[DD-RSH-CAM] Dy2O3 (Ia-3), interstitial Al (remark: a lower state may be missing; this method missed its lab check on levels): zero phonon line (hole capture at charge +2) = 5.08 eV, relaxation energy (hole capture at charge +2) = 1.06 eV, mean phonon energy (hole capture at charge +2) = 51 meV, lower bound on the Huang Rhys factor (hole capture at charge +2) = 21.0, classical barrier to nonradiative capture (hole capture at charge +2) = 3.78 eV, emission peak if radiative (hole capture at charge +2) = 4.01 eV
[PBE0-D3(BJ)//ωB97X-D3(BJ)] gas-phase dissociation CoCp(CO)(N2) → CoCp(N2) + CO (remark: not checked against measurements; a ground state's spin is unsure): bond dissociation energy at 0 K = 1.17 eV
[r2SCAN on r2SCAN+rVV10 geometries] gaseous bis(pentamethylcyclopentadienyl)strontium (Sr(C5Me5)2), Sr atom (bonded to 10 C), single molecule in vacuum: Bader charge of Sr (ground state) = 1.50 e, Bader charge of Sr (with the core hole, counting its charge) = 1.88 e
[r²SCAN] added aluminum atom in sp²-hybridized amorphous BN, Fermi level at the middle of the band gap (remark: not checked against measurements; the glass is a bond-switching model): most stable charge state = 1 e
[optB88-vdW//rev-vdW-DF2] Al(acac) adsorbed on Al-terminated θ-CuAl2(001), acac: acetylacetonate (remark: the same calculation in rev-vdW-DF2 missed its lab check; the surface itself rearranges): formation energy (against Al(s), CH4(g), H2O(g) and H2(g)) = 2.53 eV
[r2SCAN + spin-orbit coupling + Boltzmann transport with a constant relaxation time] Ba3Al2Sn2 (Immm), r2SCAN structure, axes a < b < c (remark: the same calculation in r2SCAN missed its lab check on Hall coefficients for a constant mean free path; the mean Hall coefficient's sign depends on the scattering that is assumed; so anisotropic that a polycrystal's value can lie far from the mean): ordinary weak-field Hall coefficient at 295 K (negative if electron-like) (field along a) = 26.5 ×10⁻¹⁰ m³/C, ordinary weak-field Hall coefficient at 295 K (negative if electron-like) (field along b) = -13.1 ×10⁻¹⁰ m³/C, ordinary weak-field Hall coefficient at 295 K (negative if electron-like) (field along c) = 6.57 ×10⁻¹⁰ m³/C, ordinary weak-field Hall coefficient at 295 K (negative if electron-like) (averaged over directions) = 6.66 ×10⁻¹⁰ m³/C
[ωB97M-V/SMD//B3LYP-D4] the aqueous cleavage of the Si-O bond of Si(NH2)(OH)2-OSiH3 (a cluster model of silicon oxynitride) by H3PO4, 3 further explicit waters, etchant at 1 mol/L, associative path (remark: this method missed its lab check; probably overstates the barrier, as another protonated group would leave first): gas-phase electronic part of the Gibbs energy barrier at 25 °C = 95.7 kJ/mol, continuum solvation part of the Gibbs energy barrier at 25 °C = -25.1 kJ/mol, zero-point part of the Gibbs energy barrier at 25 °C = -3.6 kJ/mol, thermal enthalpy part of the Gibbs energy barrier at 25 °C = -0.4 kJ/mol, entropic (-TΔS) part of the Gibbs energy barrier at 25 °C = 0.8 kJ/mol
[LC-ωPBE-D3(BJ)/SMD//B3LYP-D4] the aqueous cleavage of the Si-Si bond of SiH2-SiH2 in the ring SiH2(SiH2)3 (a cluster model of amorphous silicon) by OH⁻, 3 further explicit waters, etchant at 1 mol/L, direct path with no adduct (remark: this method missed its lab check): Gibbs energy barrier at 25 °C (largest rise from the reactants or any minimum reached first) = 58.4 kJ/mol, log10 of the Eyring rate per bond in s⁻¹ (25 °C, 1 mol/L of etchant) = 2.6
[HSE] V_O defect in amorphous In-Ga-Zn oxide, In/Ga/Zn = 2/1/3, site-averaged, N = 4, O-site neighbors: 2 In, 1 Ga, 1 Zn (remark: a learned potential made the glass; probably too shallow; leaves out levels buried in the valence band; some of its traps are shallow in r2SCAN, and may ionise in a larger cell): filled Kohn-Sham defect level relative to the conduction band minimum (charge 0) = -0.96 eV
[HSE] polar orthorhombic (Pca21) HfO2 with Te on 12.5% of the cation sites, fully relaxed (zero stress), one Hf28Te4O64 SQS realization, single ferroelectric domain, Voigt axes 1 ∥ long lattice vector and 3 ∥ P counted from fluorite (remark: not checked against measurements; functionals disagree widely): piezoelectric constant e33 = -0.56 C/m²
[rev-vdW-DF2] Ge in place of one Ru atom 2.1 Å below the Ru(0001) surface: height of Ge above the clean surface's top atoms = -2.08 Å, displacement of Ge from the lattice site = 0.02 Å, distance from Ge to the nearest Ru = 2.60 Å, Bader charge of Ge = 0.33 e, largest displacement of a host atom = 0.05 Å
[ωB97M-V/C-PCM//B3LYP-D4] aqueous cleavage of the Si-Si bond of Si(OSiH3)(SiH3)2-SiH3 (a cluster model of silicon under its native oxide) by water, microsolvated by 3 additional waters, in pure water, associative channel (remark: this method missed its lab check; the change with temperature is unreliable; a lower path may exist): log10 of the Eyring rate per bond in s⁻¹ (80 °C, in pure water) = -6.6, log10 of the Eyring rate per bond in s⁻¹ (160 °C, in pure water) = -4.6
[DD-PBE0] N on O's site in amorphous InGaZnO4, at an O site originally bonded to Ga at 1.85 Å, Ga at 1.86 Å, Zn at 2.11 Å (remark: a learned potential made the glass; not checked against measurements, and a related check on crystals missed; a single hole may be bound too weakly; one site in one model; includes a lasting rearrangement of the glass): transition level below conduction band (+1/0) = 1.06 eV, transition level above valence band (+1/0) = 2.27 eV
[ωB97M-V//ωB97X-D3(BJ)] gas-phase ion-pair formation e⁻ + SiMe2(OSiMe3) → SiMe2⁺ + OSiMe3⁻ + e⁻ (remark: not checked against measurements): thermochemical threshold energy at 0 K = 9.26 eV
[rev-vdW-DF2] SiN(C(CH3)(NCH3))(CH3) adsorbed on Sc/Si-terminated ScSi(010) (axes c < a < b) (remark: this method missed its lab check; the program warned about an electronic state): formation energy (against CH4(g), NH3(g), SiH4(g) and H2(g)) = 2.45 eV
[HSE] silicon (Si), diffusion of Si-site In via Si vacancies, path: the lowest for long-range travel, charge 0: migration barrier = 2.38 eV
[a mean-field microkinetic model on rev-vdW-DF2 (worse than guessing on published processes)] IrSi thermal ALD (Ir(CH2CHCH2)3 → SiH4 pulse sequence) on IrSi(011) (Si-terminated, b < a < c), doses: 10 Pa for 2 s then 100 Pa for 10 s, with 5 s purges (remark: this model missed its lab check; growth from the precursor alone may be false; the model has no sink for the precursor's carbon, so any that stays limits growth; unlimited, CVD-like growth from an endless supply of gas, off the film's composition, with solid C favoured): net Ir growth per cycle (300 °C) = 8.6 atoms/nm², net Si growth per cycle (300 °C) = 14 atoms/nm², net Ir growth per cycle (400 °C) = 430 atoms/nm², net Si growth per cycle (400 °C) = 710 atoms/nm²
[r²SCAN] Rh8Zn5B4 (Cmmm), axes c < a < b: lattice constant a = 8.424 Å, lattice constant b = 16.939 Å, lattice constant c = 2.839 Å
[ωB97M-V//r2SCAN+rVV10] SiH3Cl adsorption complex on Si0.5Ge0.5(100)-(2x1) at an hydrogen coverage of one atom per dimer atom, molecularly adsorbed at 0.82 per nm² (remark: not checked against measurements; one random arrangement of the alloy): adsorption energy (negative if bound) = -0.35 eV
[B2GP-PLYP-D3(BJ)//ωB97X-D3(BJ)] gas-phase dissociative electron attachment e⁻ + SnEt → Sn⁻ + C2H5 (remark: not checked against measurements): thermochemical threshold energy at 0 K = 0.91 eV
[r2SCAN-D4//ωB97X-D3(BJ)] As(CF3)⁻ + CF3 channel of dissociative attachment to As(CF3)2 in the gas phase (remark: not checked against measurements): thermochemical threshold energy at 0 K = 0.64 eV
[optB88-vdW//rev-vdW-DF2] CH3N(a) → CH3(a) + N(a) on the Mo(111) facet (remark: the same calculation in rev-vdW-DF2 missed its lab check): activation barrier from the adsorbed reactant = 1.04 eV
[LAK on r2SCAN geometries] Cl-doped In2O3 (Ia-3, 9.5×10²⁰ cm⁻³, 2.08% of O sites substituted), non-SOC calculation, ordered array of neutral impurities, host at its undoped r2SCAN lattice constants (remark: not checked against measurements): Fermi level above the conduction band edge (undoped host with as many electrons in jellium) = 1.174 eV
[RPBE//r2SCAN+rVV10] amorphous-state HfF4, reaction HfH2* + F* + H2(g) → HfH3* + HF(g) at a top Hf atom (originally bonded to 6 F), in-plane supercell area: 1.39 nm2 (remark: not checked against measurements; includes a rearrangement of the surface; one site of one small amorphous model): reaction energy of the ligand's uptake = 1.44 eV